The (100) surface plane of orthorhombic iridium tetrafluoride (IrF4) (Fdd2) (d_slab = 9.4 Å) was studied in SevenNet-l3i5 (machine-learned potential), where its surface energy equals 0.47 J/m².
trigonal Cr2Al (P-3m1) was studied in HISS, where its calculated band gap equals 0.00 eV.
Within mBEEF, the (110) surface of AgP3O8 (C2/m) (12.3 Å film) is found to have a calculated smallest direct gap of 2.998 eV.
Within HSE06, a neutral Ir-on-Ga antisite in Hf5IrGa2 (Fmmm) (32-atom cell, from the pure elements) (remark: doubtful: it includes the strain energy of another functional's geometry) is found to have a defect formation energy of -1.15 eV.
As measured, Co (phase not stated) has a mean surface energy of 1.95 J/m² (at melting point). Within HSE06, the (10-11) surface plane of hexagonal cobalt (Co) (P6/mmm) (d_slab = 9.8 Å) (remark: doubtful: it includes the strain energy of another functional's geometry) is found to have a surface energy of 0.53 J/m².
The (10-11) surface plane of magnesium metagermanate ilmenite (d_slab = 16.4 Å) was studied in r2SCAN, where its surface energy equals 1.82 J/m².
Within HSE06, a (10-10) slab of Sc3IrGa2Al3 (thickness ≈ 12 Å, indices referred to the ordered cell, Sn substituted for the outermost Ga) is found to have a work function of 3.76 eV.
The point defect K_Sr in tetragonal SrRuCoAs2 (I-4m2) (1/5 substitution) was studied in MACE-MPA-0 (machine-learned potential), where its substitution energy equals 1.33 eV.
A free-standing 2D crystal of orthorhombic ZrSnTe4 (Cmc21) (1-layer slab) was studied in rev-vdW-DF2, where its hole mass (harmonic mean over directions) equals 0.631 m_e.
Within r2SCAN, rhombohedral RhPd4 (R-3m) is found to have a density of states within about 0.2 eV of the Fermi level of 1.863 states/eV per atom.
The (10-10) surface plane of hexagonal rubidium nickel tribromide (RbNiBr3) (P63/mmc) (d_slab = 6.3 Å) was studied in HISS (remark: not the ground state; doubtful: it includes the strain energy of another functional's geometry), where its surface energy equals 0.09 J/m².
The point defect As_N (site 1 of 3) in orthorhombic Mg2LaTaN4 (Pmn21) (1/16 substitution) was studied in HSE06, where its lattice constant a equals 7.309 Å, its lattice constant b equals 6.181 Å, its lattice constant c equals 5.563 Å, its mean distance from the doped site to its 3 nearest neighbours equals 2.516 Å and its change in volume per atom equals 5.055 %.
Within r2SCAN, the point defect Te_S (4-fold site) in hexagonal trivanadium tetrasulfide (V3S4) (P63/m) (1/16 substitution) is found to have a substitution energy of 1.55 eV.
Within GAM, the point defect Nb_Cd in hexagonal cadmium selenide (5.56% Nb substitution) (remark: doubtful: the moment doesn't fit the electron count, so bands are partly filled on this k-mesh) is found to have a net spin moment of the cell of 2.002 μB and a largest spin moment on one atom of 1.475 μB.
Within HSE03, tetragonal Na2GaBO4 (I-4) is found to have a hole mass (harmonic mean over directions) of 2.513 m_e.
The (001) surface plane of ullmannite-type IrSbSe (d_slab = 9.3 Å) was studied in vdW-DF-cx, where its electron affinity equals 4.76 eV.